α-cristobalite SiO2(101) with single silanols (one OH per surface Si) at 4.9 per nm², reaction O-Si(nPr)(OMe)2* + H → O-Si(OMe)2* + C3H8 (ligand's removal by a hydrogen atom; following O-H* + Si(nPr)(OMe)3 → O-Si(nPr)(OMe)2* + MeOH; the grafted Si is bonded to one O of the surface), 1.63 nm² surface cell by RPBE//r²SCAN+rVV10 (remark: not checked against measurements) → activation barrier (from the adsorbed state) 1.08 eV, transition-state energy (relative to the separated reactants) 1.12 eV, reverse barrier (from the adsorbed products) 1.98 eV, overall barrier (largest rise from any state to a later one, desorption included) 1.12 eV
low-density amorphous InGaZnO4 (4.75 g/cm³), O atom (neighbours Ga at 1.82 Å (which has 3 O), Zn at 1.94 Å (4 O), In at 2.07 Å (5 O); 2.84 Å from the defect) at an O vacancy (charge 0; the missing O was bonded to 2 In and 1 Ga; nearest metals In at 1.7 Å, Ga at 1.7 Å, In at 1.8 Å, Zn at 3.4 Å and In at 3.8 Å) by r²SCAN ΔSCF (remark: not checked against measurements; a learned potential made the glass) → core-level O 1s binding-energy shift (relative to its element's mean in the defect-free film) 0.04 eV
the reaction CH3CNHCH* → CH3CNHC* + H* on Ru(0001) by harmonic transition-state theory on RPBE//rev-vdW-DF2 → log10 of the forward rate constant in s⁻¹ (200 °C) 7.4, log10 of the forward rate constant in s⁻¹ (300 °C) 8.4, log10 of the forward rate constant in s⁻¹ (400 °C) 9.1, log10 of the backward rate constant in s⁻¹ (300 °C, per site at unit coverages) 7.2
hydroxylated m-HfO2(-111) with terminal and bridging OH coverages of 2.3 and 2.3 nm⁻², C atom (in C8H13HfO; bonded to 3 H and Hf, and to Hf of the surface) of the adsorbed product of the step O-H* + Hf(MeCp)2Me(OMe) → O-Hf(MeCp)Me(OMe)* + MeCpH, 0.76 nm⁻² coverage by PBEsol ΔSCF on r²SCAN+rVV10 geometries (remark: not checked against measurements; the product may have lower forms) → core-level C 1s binding-energy shift (relative to C bonded to 3 H and Hf in gaseous Hf(MeCp)2Me(OMe)) 0.12 eV
2×1-reconstructed Si(100) slab with both atoms of every dimer singly Cl-terminated, O atom (bonded to Ru; one of 2 alike) of intact adsorbed RuO4, 0.85 nm⁻² coverage by HSE06 ΔSCF on r²SCAN+rVV10 geometries (remark: its lab check passed, but had no case like this; at best metastable, as a reacted form is lower; a bond of the surface opens; less sure, as electrons probably drifted into a level that the hole pulls down) → core-level O 1s binding energy (from the vacuum level of the adsorbate-free surface, calibrated to one measured line) 536.64 eV
slab model of the orthorhombic Pca21 ZrO2 (011) surface (free-standing, 8 cation layers), polar axis: c, surface substitution: one O by 2 F, substitutions per face: 2, cell area: 38 Å² by one-shot HSE06 on r²SCAN+rVV10 orbitals and geometries (remark: not checked against measurements; includes the effect of the field from its faces' net charge; it may have no barrier to the lower form; rough, as the bare film leaves this phase; only metastable) → energy change from the bare film (per O replaced by 2 F, taking up HF and giving off H2O, negative if favorable) -1.821 eV